Calculated properties

According to PBEsol on r²SCAN geometries, amorphous Ru$_{80}$P$_{20}$ with one added P atom (relaxed from the largest voids, mean over sites) (remark: the same calculation in r2SCAN missed its lab check; a learned potential made the glass; some hops don't start from their lowest state; other atoms move most in some hops; single hops understate the barrier to diffusion) has a barrier of the easiest single hop of 0.71 eV.

According to RPBE on r²SCAN geometries, amorphous W$_2$C with one added Zr atom (relaxed from the largest voids, mean over sites) (remark: the same calculation in r2SCAN missed its lab check; a learned potential made the glass; a lower path may be missing; other atoms move most in some hops; single hops understate the barrier to diffusion) has a barrier of the easiest single hop of 2.80 eV.

At the RPBE on r²SCAN geometries level, amorphous Zr$_{41}$Si$_{11}$N$_{48}$ with one added B atom (relaxed from the largest voids, mean over sites) (remark: the same calculation in r2SCAN missed its lab check; a learned potential made the glass; single hops understate the barrier to diffusion) shows a barrier of the easiest single hop of 1.01 eV and a solution energy at the easiest hop's saddle (against bulk B) of 1.59 eV.

At the DFT (r2SCAN) level, amorphous Cu$_{50}$Ta$_{50}$ with one added Re atom (relaxed from the largest voids, mean over sites) (remark: this method missed its lab check; a learned potential made the glass; other atoms move most in some hops; single hops understate the barrier to diffusion) shows a barrier of the easiest single hop of 1.32 eV.

At the DFT (r2SCAN) level, amorphous Ti$_{37}$Al$_{27}$C$_{36}$ with one added Sb atom (relaxed from the largest voids, mean over sites) (remark: this method missed its lab check; a learned potential made the glass; other atoms move most in some hops; single hops understate the barrier to diffusion) shows a barrier of the easiest single hop of 1.82 eV.

According to PBEsol on r²SCAN geometries, an extra Be atom in amorphous Ta4N (relaxed from the largest voids, mean over sites) (remark: the same calculation in r2SCAN missed its lab check; a learned potential made the glass; single hops understate the barrier to diffusion) has a barrier of the easiest single hop of 1.89 eV and a solution energy at the easiest hop's saddle (against bulk Be) of 1.12 eV.

According to DFT (r2SCAN), amorphous Ti$_{47}$N$_{33}$O$_{20}$ with one added Ge atom (relaxed from the largest voids, mean over sites) (remark: this method missed its lab check; a learned potential made the glass; other atoms move most in some hops; single hops understate the barrier to diffusion) has a barrier of the easiest single hop of 1.42 eV and a solution energy at the easiest hop's saddle (against bulk Ge) of 2.98 eV.

At the RPBE on r²SCAN geometries level, amorphous Ni$_{55}$W$_{45}$ with one added Y atom (relaxed from the largest voids, mean over sites) (remark: the same calculation in r2SCAN missed its lab check; a learned potential made the glass; other atoms move most in some hops; single hops understate the barrier to diffusion) shows a barrier of the easiest single hop of 2.15 eV.